Task: estimate the PBEsol on HSE06 geometries result for Hf on Al's site next to Sc on Al's site in wurtzite AlN (P63mc) (charge -1, spin 1, about Cs symmetry, nucleus: Al with 4 N at 1.84 to 1.89 Å, 3.24 Å from the atom with the most spin, mean of 2 alike).
Answer: quadrupole coupling eQVzz/h of ²⁷Al 2.58 MHz and net spin on the atom (in its Voronoi cell) 0.013 electrons